Computed values

We ran r2SCAN+rVV10//rev-vdW-DF2 on the reaction MoO* → Mo* + O* on Mo(110) precovered with 10.7 O per nm² (1.12 nm² cell) (remark: the same calculation in rev-vdW-DF2 missed its lab check on clean surfaces' barriers; the layer has a lower arrangement that the search missed; the saddle has no imaginary mode on a rigid slab; the layer rearranges into a higher form than its reference, and a lower one may exist) and found that its coverage-induced shift of the transition-state energy from its clean-surface value, both relative to the gas phase is 1.85 eV.
We ran r2SCAN+rVV10//rev-vdW-DF2 on the reaction RuCp2* → Ru(cyclo[CCHCHCHCH])(Cp)* + H* on Ru(0001) precovered with 1.3 (Cp) per nm² (A = 1.59 nm²) (remark: the same calculation in rev-vdW-DF2 missed its lab check on clean surfaces' barriers; it binds differently on the clean surface; the top lies below the separated reactants or products) and found that its coverage-induced shift of the transition-state energy from its clean-surface value, both relative to the gas phase is 0.27 eV.